## RhO2 (P42/mnm)
DFT (r2SCAN) results
average volume per atom: 10 Å3/atom

## Mo3S3Se (No. 148)
r2SCAN+rVV10 results
total DOS at the Fermi energy: 0.576 per eV per atom

## barium fluoride (No. 36)
hybrid DFT (HSE06) results
calculated E_gap: 8.5 eV
experiment: BaF2 (Fm-3m): band gap 10.6 eV

## barium titanium selenide (No. 186)
DFT (r2SCAN) results
average volume per atom: 26 Å3/atom